3C-silicon carbide, interstitial Ni atom (Ni$_{i}$), q = +1, S = 1/2, no scattering by free electrons or holes / PBEsol (partly with r2SCAN force constants) + T-matrix and Boltzmann transport (remark: the same calculation in r2SCAN missed its lab check on dopants that give free carriers; the defect's scattering is probably a little low; leaves out scattering by the defect's spin or reorientation; may not be converged in the phonon mesh; sensitive to a small gap between the defect's levels) / phononic thermal conductivity at 300 K with 1 × 10¹⁷ defects per cubic centimeter: 480 W m-1 K-1 / κ$_{L}$ at 300 K with 1 × 10¹⁸ defects/cm³: 459 W m-1 K-1 / lattice heat conductivity for 1 × 10¹⁹ defects per cubic centimeter at 300 K: 364 W m-1 K-1 / κ$_{latt}$(300 K) at a defect concentration of 1×10²⁰ cm⁻³: 190 W m-1 K-1
indium gallium zinc oxide (ZnInGaO$_{4}$) (space group R3m, #160), Ag-on-In substitution (Ag$_{In}$), ordered supercell, charge state 0, 2 unpaired spins, 1E+20 defects/cc, isotropic average / PBEsol (partly with r2SCAN force constants) + T-matrix and Boltzmann transport (remark: the same calculation in r2SCAN missed its lab check; leaves out scattering by the defect's spin or reorientation; the change in the bonds probably reaches beyond the atoms calculated; the real, disordered material conducts heat much less well) / κ$_{lat}$ at 300 K with the defects modeled as pure mass disorder: 22.7 W m-1 K-1 / phonon thermal conductivity at 300 K with defect-induced force-constant changes but no mass difference: 21.7 W m-1 K-1